Relaxed structures from a DFT study of Ge on P's site at the In core of the 30° Shockley partial in InP (F-43m)

They can include metastable forms and reference structures, such as a clean host or a free molecule. Learned potentials proposed many of the starting structures, and made any amorphous part.

The defect in the dipole's cell (GeIn288P287, charge -1), relaxed in r2SCAN:
576
Lattice="22.3452 -20.4671 0.9988 21.172 20.4671 -0.9253 0 0 16.707" pbc="T T T"
P 13.012 9.778 -0.398
In 27.548 7.219 -0.256
P 27.512 9.777 -0.257
In 15.435 10.636 -0.273
In 29.907 10.641 -0.341
P 17.895 6.388 -0.227
P 25.141 6.373 -0.196
In 20.314 7.228 -0.192
P 20.284 9.783 -0.207
In 22.697 10.629 -0.203
P 15.469 13.195 -0.249
P 22.7 13.186 -0.162
In 17.89 14.043 -0.169
In 25.104 14.037 -0.198
In 25.219 3.816 -0.137
P 17.98 16.6 -0.068
P 25.134 16.592 -0.112
In 20.396 17.469 -0.05
In 15.86 0.441 0.034
In 22.94 0.412 0.021
P 13.523 -0.481 0.14
In 27.978 -2.98 0.238
In 13.549 -3.036 0.294
P 32.973 -3.735 0.389
In 11.176 -6.569 0.485
In 32.961 -6.31 0.474
P 11.227 -4.052 0.495
P 8.737 -7.283 0.621
In 6.349 -3.005 0.74
In 35.414 -2.935 0.846
P 6.397 -0.442 0.875
In 4.063 0.472 0.996
P 42.971 -0.439 1.105
In 40.574 0.423 1.172
P 4.41 3.006 1.247
P 35.626 -0.396 1.281
In 6.861 3.838 1.306
P 6.924 6.393 1.421
In 35.925 3.886 1.524
P 9.978 -0.637 1.633
P 35.967 6.439 1.561
In 9.363 7.214 1.616
P 11.894 2.92 1.718
P 33.52 3.126 1.689
In 31.145 7.285 1.703
P 31.129 9.833 1.732
In 11.8 10.678 1.665
In 14.305 3.824 1.845
P 14.248 6.378 1.767
P 28.757 6.396 1.83
P 16.657 9.786 1.825
In 26.31 10.628 1.838
In 28.821 3.835 1.892
P 21.524 6.376 1.903
In 16.671 7.23 1.852
In 23.936 7.223 1.892
P 23.904 9.78 1.882
In 19.075 10.633 1.882
P 19.095 13.19 1.922
P 26.306 13.185 1.876
In 21.507 14.045 1.937
P 31.26 -0.452 1.976
P 19.183 2.975 1.952
P 26.423 2.973 1.958
In 21.596 3.821 1.967
P 21.575 16.602 2.034
In 23.982 17.47 2.003
P 24.169 -0.44 2.11
In 12.247 0.411 2.144
In 19.346 0.426 2.132
In 26.572 0.416 2.071
P 16.945 -0.43 2.184
P 19.534 -17.482 2.302
In 21.938 -16.618 2.253
P 22.008 -14.059 2.337
In 24.423 -13.207 2.342
In 21.995 -6.392 2.339
P 21.918 -3.838 2.265
In 17.101 -2.982 2.298
In 24.332 -2.992 2.274
In 33.51 0.654 2.329
In 17.198 -13.194 2.4
P 17.201 -10.639 2.428
P 24.447 -10.649 2.372
In 19.609 -9.794 2.377
In 26.87 -9.801 2.415
P 19.582 -7.238 2.359
P 26.859 -7.243 2.383
In 14.751 -6.406 2.449
P 14.707 -3.849 2.409
P 29.229 -3.832 2.355
In 31.658 -2.953 2.401
In 29.286 -6.388 2.453
In 9.965 -3.102 2.478
P 31.73 -10.68 2.559
In 12.374 -9.821 2.568
P 12.356 -7.27 2.61
P 34.166 -7.219 2.6
In 7.533 -6.436 2.718
In 36.599 -6.396 2.828
P 7.563 -3.884 2.777
In 7.828 0.433 2.804
P 36.663 -3.837 2.924
In 39.107 -3.01 3.02
P 2.98 -0.437 3.104
P 39.373 -0.459 3.241
In 0.589 0.437 3.166
In 36.977 0.368 3.353
P 8.137 2.932 3.378
P 37.099 2.957 3.575
In 10.594 3.73 3.744
P 10.586 6.312 3.728
In 34.771 7.266 3.667
In 32.377 3.981 3.805
P 32.342 6.513 3.796
In 13.004 7.216 3.834
P 13.009 9.786 3.773
In 29.925 10.657 3.832
In 27.552 7.243 3.918
P 27.521 9.799 3.919
In 15.433 10.64 3.903
P 15.458 13.201 3.931
P 15.529 2.965 3.969
P 30.03 2.97 3.962
In 17.955 3.817 4.027
In 25.215 3.824 4.037
P 17.89 6.373 3.952
P 25.148 6.382 3.979
In 20.309 7.222 3.987
P 20.289 9.779 3.97
In 22.702 10.633 3.975
P 22.718 13.192 4.013
In 17.881 14.043 4.012
In 25.126 14.052 3.979
In 30.121 0.385 4.101
P 22.811 2.972 4.064
P 17.949 16.6 4.116
P 25.199 16.614 4.061
In 20.366 17.464 4.128
P 27.727 -0.45 4.195
P 20.577 -0.438 4.207
In 15.662 0.422 4.236
In 22.972 0.42 4.188
P 23.134 -17.472 4.339
In 25.553 -16.608 4.343
In 20.713 -2.99 4.347
In 18.316 -16.631 4.398
P 25.631 -14.052 4.435
In 20.796 -13.209 4.431
P 23.208 -7.242 4.435
In 18.376 -6.396 4.45
P 18.312 -3.842 4.381
P 25.559 -3.844 4.377
In 27.984 -2.995 4.419
P 13.222 -0.437 4.37
P 18.389 -14.066 4.475
In 28.056 -13.203 4.501
P 20.813 -10.649 4.463
P 28.094 -10.642 4.516
In 16 -9.802 4.528
In 23.229 -9.799 4.457
P 15.973 -7.249 4.52
In 25.631 -6.399 4.461
P 32.993 -3.729 4.544
In 13.476 -2.988 4.476
P 13.6 -10.656 4.624
In 30.524 -9.788 4.629
P 30.536 -7.217 4.566
In 11.114 -6.36 4.672
In 32.961 -6.31 4.66
P 11.058 -3.768 4.689
P 8.732 -7.256 4.797
In 6.439 -2.997 4.908
In 35.458 -2.976 5.028
P 6.743 -0.438 4.997
In 4.297 0.431 5.138
In 33.59 0.648 5.129
P 42.884 -0.442 5.294
In 40.49 0.425 5.376
P 4.449 2.985 5.413
P 35.84 -0.473 5.488
In 6.886 3.822 5.464
P 6.936 6.382 5.584
In 35.951 3.889 5.68
P 35.976 6.441 5.743
In 9.367 7.213 5.786
In 11.8 10.679 5.841
P 11.842 2.886 5.924
P 33.562 3.102 5.863
P 14.234 6.353 5.941
In 31.138 7.294 5.902
P 31.126 9.84 5.913
In 14.276 3.792 6.031
In 28.81 3.837 6.025
P 28.752 6.398 5.998
In 16.659 7.217 6.026
P 16.652 9.776 5.997
In 26.308 10.623 6.018
P 19.189 2.975 6.128
P 26.413 2.971 6.128
In 21.602 3.821 6.145
P 21.526 6.376 6.08
In 23.937 7.221 6.068
P 23.902 9.777 6.061
In 19.072 10.627 6.055
P 19.099 13.184 6.091
P 26.299 13.178 6.06
In 21.511 14.044 6.106
P 31.462 -0.38 6.176
P 21.586 16.602 6.189
In 23.991 17.479 6.156
P 16.967 -0.439 6.282
P 24.142 -0.445 6.299
In 19.362 0.425 6.269
In 26.535 0.415 6.269
In 21.921 -16.615 6.431
P 21.917 -3.84 6.447
In 24.331 -2.996 6.449
P 19.513 -17.481 6.478
P 22.001 -14.057 6.514
In 24.415 -13.197 6.52
P 24.448 -10.639 6.548
P 19.58 -7.238 6.543
In 21.993 -6.394 6.52
P 14.707 -3.859 6.536
P 29.258 -3.81 6.527
In 17.099 -2.99 6.456
In 17.205 -13.192 6.576
P 17.202 -10.636 6.612
In 19.61 -9.794 6.557
In 26.872 -9.792 6.597
P 26.869 -7.232 6.561
In 14.757 -6.414 6.606
In 29.298 -6.371 6.639
In 31.69 -2.908 6.567
In 12.104 0.403 6.565
P 31.731 -10.682 6.736
In 12.373 -9.826 6.704
P 12.358 -7.276 6.7
P 34.162 -7.218 6.78
In 7.527 -6.451 6.907
In 9.929 -3.101 6.919
In 36.596 -6.4 7.021
P 7.531 -3.903 7
P 36.648 -3.844 7.137
In 39.084 -2.997 7.211
P 3.01 -0.425 7.19
In 7.683 0.448 7.231
In 0.612 0.437 7.279
P 39.31 -0.443 7.466
In 36.911 0.444 7.615
P 8.092 2.966 7.58
P 9.934 -0.628 7.744
P 37.098 3.004 7.765
In 34.759 7.279 7.842
In 10.562 3.746 7.941
P 10.577 6.321 7.906
P 13.014 9.774 7.939
In 32.366 3.897 7.958
P 32.351 6.455 7.962
In 13.001 7.21 8.006
In 29.907 10.641 8.014
P 15.556 2.973 8.143
P 29.991 3.015 8.122
P 17.895 6.388 8.127
In 27.547 7.219 8.098
P 20.284 9.783 8.149
P 27.511 9.777 8.098
In 15.435 10.634 8.078
P 15.47 13.191 8.107
In 30.171 0.468 8.203
P 22.81 2.967 8.244
In 17.969 3.837 8.198
In 25.219 3.816 8.218
P 25.141 6.373 8.158
In 20.313 7.228 8.163
In 22.697 10.629 8.152
P 22.7 13.186 8.193
In 17.891 14.042 8.181
In 25.104 14.037 8.157
P 25.134 16.592 8.241
P 27.778 -0.434 8.336
P 17.988 16.599 8.267
In 20.401 17.469 8.293
P 20.533 -0.433 8.393
In 15.86 0.441 8.388
In 22.94 0.412 8.377
P 23.141 -17.473 8.502
In 25.561 -16.612 8.5
P 25.564 -3.837 8.545
In 20.7 -2.986 8.524
P 13.523 -0.481 8.494
In 18.326 -16.622 8.585
P 25.634 -14.055 8.6
In 20.798 -13.206 8.611
P 20.818 -10.647 8.64
In 23.232 -9.797 8.636
P 23.214 -7.24 8.611
In 18.363 -6.391 8.629
In 25.635 -6.393 8.638
P 18.292 -3.834 8.56
In 13.549 -3.036 8.649
In 27.988 -2.982 8.586
P 18.392 -14.06 8.655
In 28.062 -13.216 8.668
P 28.095 -10.653 8.691
In 15.984 -9.797 8.706
P 15.954 -7.239 8.701
P 30.533 -7.223 8.747
P 32.968 -3.733 8.7
P 13.573 -10.629 8.801
In 30.523 -9.792 8.808
In 11.176 -6.569 8.84
In 32.959 -6.309 8.849
P 11.227 -4.052 8.85
P 8.736 -7.284 8.975
In 6.349 -3.006 9.094
In 35.409 -2.938 9.225
P 6.396 -0.442 9.228
In 4.062 0.47 9.349
P 42.968 -0.439 9.455
In 40.568 0.422 9.525
P 35.618 -0.398 9.646
P 4.409 3.004 9.6
In 6.86 3.835 9.659
P 6.922 6.389 9.774
In 35.922 3.883 9.874
P 35.967 6.437 9.913
P 9.978 -0.638 9.987
P 33.521 3.117 10.047
In 9.361 7.209 9.969
In 11.804 10.664 10.007
P 11.893 2.92 10.071
P 14.246 6.38 10.117
In 31.146 7.283 10.058
P 31.129 9.831 10.085
In 14.304 3.826 10.198
In 28.826 3.827 10.242
P 28.759 6.389 10.18
In 16.668 7.232 10.206
In 23.936 7.223 10.247
P 16.653 9.787 10.179
P 23.903 9.78 10.237
In 19.071 10.636 10.235
In 26.31 10.627 10.193
P 26.305 13.184 10.23
P 31.242 -0.436 10.308
P 19.183 2.975 10.307
P 26.426 2.968 10.309
In 21.597 3.821 10.322
P 21.524 6.377 10.258
P 19.092 13.193 10.276
In 21.504 14.046 10.29
In 26.58 0.411 10.423
P 21.572 16.604 10.384
In 23.979 17.469 10.356
P 16.946 -0.428 10.539
P 24.174 -0.442 10.461
In 12.246 0.411 10.498
In 19.347 0.426 10.487
In 21.935 -16.619 10.605
P 21.925 -3.837 10.615
In 24.342 -2.995 10.622
P 19.532 -17.483 10.653
P 22.006 -14.061 10.69
In 24.421 -13.209 10.695
P 24.445 -10.651 10.725
In 19.609 -9.795 10.73
P 19.583 -7.238 10.712
P 26.858 -7.245 10.736
In 21.996 -6.392 10.692
P 29.223 -3.829 10.688
In 17.102 -2.982 10.653
In 31.659 -2.932 10.749
In 33.496 0.643 10.7
In 17.198 -13.195 10.753
P 17.201 -10.639 10.781
In 26.867 -9.802 10.771
In 14.752 -6.406 10.802
In 29.287 -6.384 10.821
P 14.707 -3.849 10.763
In 9.964 -3.102 10.832
P 31.729 -10.689 10.915
In 12.374 -9.822 10.922
P 34.17 -7.25 10.947
P 12.356 -7.27 10.964
In 7.532 -6.436 11.072
P 7.562 -3.884 11.132
In 36.589 -6.388 11.18
In 7.827 0.432 11.158
P 36.694 -3.835 11.277
In 39.12 -3.014 11.359
P 2.978 -0.438 11.456
In 0.587 0.434 11.517
P 39.376 -0.46 11.593
In 36.982 0.376 11.711
P 8.136 2.93 11.731
P 37.102 2.965 11.924
In 34.772 7.264 12.02
In 10.594 3.729 12.098
P 10.585 6.309 12.082
P 32.344 6.51 12.15
P 13.006 9.782 12.127
In 32.378 3.977 12.161
In 13.003 7.215 12.188
In 29.925 10.656 12.185
P 15.527 2.968 12.323
P 30.03 2.971 12.316
P 17.887 6.375 12.306
P 25.15 6.379 12.332
In 20.307 7.224 12.341
In 27.555 7.237 12.27
P 20.286 9.781 12.324
P 27.523 9.795 12.272
In 15.427 10.645 12.257
In 22.699 10.634 12.329
P 15.452 13.204 12.283
In 25.123 14.052 12.333
P 22.815 2.97 12.417
In 17.954 3.819 12.38
In 25.22 3.82 12.39
P 22.715 13.194 12.367
In 17.874 14.047 12.365
P 25.194 16.614 12.416
P 27.732 -0.454 12.548
In 22.978 0.417 12.541
In 30.129 0.384 12.459
P 17.951 16.604 12.468
In 20.366 17.463 12.482
P 20.581 -0.438 12.56
In 15.662 0.425 12.59
P 23.13 -17.475 12.691
In 25.549 -16.613 12.696
P 18.316 -3.841 12.734
P 25.561 -3.845 12.728
In 20.719 -2.99 12.699
P 13.222 -0.436 12.723
In 18.318 -16.628 12.751
P 18.39 -14.063 12.828
P 25.625 -14.059 12.788
In 20.796 -13.208 12.784
P 20.813 -10.648 12.817
In 23.228 -9.799 12.81
P 23.208 -7.242 12.788
In 18.378 -6.396 12.803
In 25.631 -6.4 12.814
In 13.476 -2.987 12.83
In 27.992 -3.001 12.765
In 28.049 -13.213 12.854
P 28.083 -10.657 12.869
In 16 -9.801 12.881
P 15.974 -7.249 12.873
P 30.534 -7.244 12.917
Ge 33.005 -3.703 12.873
P 13.601 -10.657 12.977
In 30.51 -9.798 12.981
In 11.114 -6.361 13.026
In 32.961 -6.296 13.005
P 11.058 -3.768 13.043
P 8.732 -7.257 13.151
In 6.435 -2.998 13.262
In 35.458 -2.957 13.387
P 6.741 -0.439 13.352
In 4.295 0.429 13.491
In 33.594 0.624 13.504
P 42.887 -0.443 13.648
In 40.493 0.425 13.728
P 4.447 2.983 13.767
In 6.884 3.819 13.818
P 35.869 -0.449 13.852
P 6.934 6.379 13.937
In 35.95 3.888 14.032
P 35.977 6.441 14.096
In 9.365 7.211 14.14
P 33.565 3.094 14.215
In 11.802 10.672 14.203
P 11.842 2.887 14.279
P 14.231 6.357 14.3
In 31.139 7.294 14.255
P 31.127 9.84 14.266
In 14.275 3.796 14.386
In 28.814 3.832 14.383
P 21.526 6.376 14.432
P 28.754 6.394 14.353
In 16.657 7.22 14.38
In 23.938 7.22 14.419
P 16.648 9.779 14.351
P 23.902 9.777 14.413
In 19.069 10.629 14.409
In 26.309 10.622 14.369
P 19.094 13.187 14.445
P 26.299 13.177 14.412
P 31.447 -0.365 14.55
P 19.19 2.975 14.48
P 26.417 2.969 14.483
In 21.603 3.821 14.496
In 21.507 14.045 14.461
P 21.579 16.604 14.549
In 23.986 17.479 14.513
P 16.968 -0.438 14.635
In 19.364 0.425 14.621
In 26.543 0.411 14.622
P 24.147 -0.446 14.654
P 19.513 -17.48 14.831
In 21.921 -16.616 14.785
P 21.921 -3.839 14.802
In 17.101 -2.99 14.808
In 24.338 -2.997 14.802
P 22 -14.057 14.868
In 17.205 -13.191 14.93
In 24.414 -13.198 14.873
P 24.445 -10.641 14.902
In 19.611 -9.793 14.911
In 26.869 -9.793 14.948
P 19.581 -7.237 14.897
P 26.868 -7.235 14.914
In 21.994 -6.394 14.874
P 14.709 -3.858 14.889
P 29.23 -3.807 14.898
In 31.672 -2.913 14.913
In 12.104 0.405 14.919
P 17.203 -10.636 14.966
In 14.757 -6.414 14.96
In 29.299 -6.367 14.974
P 31.731 -10.688 15.087
In 12.374 -9.827 15.057
P 12.359 -7.277 15.053
P 34.165 -7.241 15.132
In 7.526 -6.451 15.26
In 9.928 -3.101 15.272
In 36.584 -6.392 15.371
P 7.53 -3.904 15.353
P 36.672 -3.836 15.488
P 3.01 -0.426 15.545
In 39.094 -2.995 15.573
In 0.611 0.437 15.634
In 7.683 0.448 15.585
P 39.322 -0.44 15.823
P 8.092 2.966 15.934
In 36.93 0.466 15.964
P 9.934 -0.628 16.097
P 37.104 3.021 16.122
In 34.76 7.279 16.195
In 10.562 3.747 16.296
In 32.366 3.899 16.303
P 10.577 6.323 16.261
P 32.352 6.457 16.315
In 13.001 7.213 16.369
P 15.556 2.974 16.496
P 29.992 3.02 16.489
In 30.171 0.47 16.567
P 22.81 2.967 16.597
In 17.969 3.837 16.551
P 20.533 -0.433 16.746
P 27.778 -0.431 16.701
P 23.14 -17.473 16.857
In 18.333 -16.616 16.939
In 25.561 -16.611 16.854
P 18.292 -3.834 16.912
P 25.557 -3.837 16.912
In 20.7 -2.986 16.876
P 18.395 -14.055 17.009
P 25.634 -14.055 16.953
In 20.8 -13.204 16.965
In 28.063 -13.216 17.02
P 28.095 -10.652 17.042
P 20.819 -10.645 16.995
In 23.232 -9.796 16.989
P 23.214 -7.24 16.966
In 18.363 -6.391 16.982
In 25.636 -6.393 16.988
In 15.984 -9.796 17.059
P 15.954 -7.238 17.055
P 30.534 -7.22 17.092
P 13.574 -10.629 17.155
In 30.523 -9.79 17.152
